Calculated properties

We ran HSE06 on r²SCAN+rVV10 geometries on monolayer MoS2 on a polar monolayer of CuInP2S6 (2×2 on 1×1 cells, the polar layer strained to fit, the polar layer's dipole towards MoS2, which lies on its side with the Cu) (remark: not checked against measurements) and found that its valence band maximum relative to the vacuum above (at Γ in the supercell's folded zone) is -6.369 eV, its share of the valence band maximum on layer 1 from the bottom is 4 %, its share of the valence band maximum on layer 2 from the bottom is 96 %, its conduction band minimum relative to the vacuum above (at Γ in the supercell's folded zone) is -4.285 eV, its share of the conduction band minimum on layer 1 from the bottom is 97 % and its share of the conduction band minimum on layer 2 from the bottom is 3 %.
We ran HSE06 on r²SCAN+rVV10 geometries on an antiparallel bilayer of MoS2 in AbA BaB stacking (sites lettered from the bottom, anions in capitals) (remark: not checked against measurements) and found that its valence band maximum relative to the vacuum above (at Γ) is -5.973 eV, its share of the valence band maximum on layer 1 from the bottom is 50 %, its share of the valence band maximum on layer 2 from the bottom is 50 %, its conduction band minimum relative to the vacuum above (at K) is -4.216 eV, its share of the conduction band minimum on layer 1 from the bottom is 50 % and its share of the conduction band minimum on layer 2 from the bottom is 50 %.
We ran DFT (LDA) on a 4-layer stack of MoSe2 in AbA CaC AcA CaC stacking (sites lettered from the bottom, anions in capitals) (remark: not checked against measurements) and found that its valence band maximum relative to the vacuum above is -5.194 eV and its conduction band minimum relative to the vacuum above is -4.355 eV.
We ran DFT (LDA) on AbA/BaB/AcA/CaC-stacked 4-layer WS2 (sites lettered from the bottom, anions in capitals) (remark: not checked against measurements) and found that its valence band maximum relative to the vacuum above is -5.344 eV and its conduction band minimum relative to the vacuum above is -4.362 eV.
We ran r²SCAN+rVV10 on a bilayer of WSSe (S-W-Se from the bottom) on MoSSe (S-Mo-Se from the bottom) in AbA CaC stacking (sites lettered from the bottom, anions in capitals, strained to a common lattice) (remark: not checked against measurements) and found that its valence band maximum relative to the vacuum above (at Γ) is -4.630 eV, its share of the valence band maximum on layer 1 from the bottom is 80 %, its share of the valence band maximum on layer 2 from the bottom is 20 %, its conduction band minimum relative to the vacuum above (at K) is -3.463 eV, its share of the conduction band minimum on layer 1 from the bottom is 0.00 % and its share of the conduction band minimum on layer 2 from the bottom is 100 %.
When 2D In2Se3 (monolayer, structure type α-In2Se3) (at +4% biaxial strain, relaxed from a polar start, fourfold metal below and sixfold above) is calculated with DFT-PBEsol (remark: not checked against measurements), the valence band maximum relative to the vacuum above is -6.515 eV and the conduction band minimum relative to the vacuum above is -5.881 eV.
When a bilayer of MoSSe (S-Mo-Se from the bottom) on MoSSe (Se-Mo-S from the bottom) in AbA BaB stacking (sites lettered from the bottom, anions in capitals) is calculated with rev-vdW-DF2 (remark: not checked against measurements), the valence band maximum relative to the vacuum above is -4.894 eV and the conduction band minimum relative to the vacuum above is -3.937 eV.
We ran rev-vdW-DF2 with spin-orbit coupling on a 4-layer stack of BN in Ab Bc Ca Bc stacking (sites lettered from the bottom, anions in capitals) (remark: not checked against measurements) and found that its valence band maximum relative to the vacuum above (at K) is -5.897 eV, its share of the valence band maximum on layer 1 from the bottom is 100 %, its share of the valence band maximum on layer 2 from the bottom is 0.00 %, its share of the valence band maximum on layer 3 from the bottom is 0.00 %, its share of the valence band maximum on layer 4 from the bottom is 0.00 % and its conduction band minimum relative to the vacuum above (at M) is -1.748 eV.
We ran DFT-PBEsol on an α-In2Se3-type monolayer of Ga2Se3 (at +1% biaxial strain, relaxed from a polar start, fourfold metal below and sixfold above) (remark: not checked against measurements) and found that its valence band maximum relative to the vacuum above is -6.094 eV and its conduction band minimum relative to the vacuum above is -5.148 eV.
We ran rev-vdW-DF2 on a trilayer slab of one MoSe2 layer beneath two WSe2 layers with atomic planes in the sequence AbA CaC AcA from bottom to top (sites lettered from the bottom, anions in capitals, strained to a common lattice) (remark: not checked against measurements) and found that its valence band maximum relative to the vacuum above is -5.141 eV and its conduction band minimum relative to the vacuum above is -4.044 eV.
When a 3-layer stack of GaSe in AbbA BccB AbbA stacking (sites lettered from the bottom, anions in capitals) is calculated with rev-vdW-DF2 with spin-orbit coupling (remark: not checked against measurements), the valence band maximum relative to the vacuum above (at 0.14 of the way from Γ to K) is -5.479 eV, the share of the valence band maximum on layer 1 from the bottom is 25 %, the share of the valence band maximum on layer 2 from the bottom is 50 %, the share of the valence band maximum on layer 3 from the bottom is 25 %, the conduction band minimum relative to the vacuum above (at Γ) is -4.353 eV and the share of the conduction band minimum on layer 1 from the bottom is 31 %.
We ran HSE06 on r²SCAN+rVV10 geometries on SnS-structured SnS in the monolayer limit (at +4% biaxial strain, relaxed from a polar start) (remark: not checked against measurements) and found that its valence band maximum relative to the vacuum above (at Γ) is -5.342 eV and its conduction band minimum relative to the vacuum above (at 0.78 of the way from Γ to X) is -2.938 eV.
When monolayer NbOCl2 (NbOI2 type) (at -2% strain along the halogen-bridged axis with the other axis held, relaxed from a polar start) is calculated with r²SCAN+rVV10 (remark: not checked against measurements), the valence band maximum relative to the vacuum above (at S) is -6.261 eV and the conduction band minimum relative to the vacuum above (at Y) is -5.181 eV.
We ran optB86b-vdW on a monolayer of PtS2 atop a polar Ga2S3 monolayer isostructural with α-In2Se3 (1×1 on 1×1 cells, the polar layer strained to fit, the polar layer's dipole towards PtS2, which lies on its fourfold side) (remark: not checked against measurements) and found that its valence band maximum relative to the vacuum above is -5.567 eV and its conduction band minimum relative to the vacuum above is -4.726 eV.
We ran optB86b-vdW on AbC AcB-stacked antiparallel bilayer PtS2 (at -4% biaxial strain, sites lettered from the bottom, anions in capitals) (remark: not checked against measurements) and found that its valence band maximum relative to the vacuum above is -5.977 eV and its conduction band minimum relative to the vacuum above is -4.834 eV.
When a MoS2–WS2 bilayer stacked AbA–BaB with the upper WS2 layer rotated in plane by 180° (sites lettered from the bottom, anions in capitals, strained to a common lattice) is calculated with rev-vdW-DF2 with spin-orbit coupling (remark: not checked against measurements), the valence band maximum relative to the vacuum above (at Γ) is -5.621 eV, the share of the valence band maximum on layer 1 from the bottom is 42 %, the share of the valence band maximum on layer 2 from the bottom is 58 %, the conduction band minimum relative to the vacuum above (at K) is -4.396 eV, the share of the conduction band minimum on layer 1 from the bottom is 100 % and the share of the conduction band minimum on layer 2 from the bottom is 0.00 %.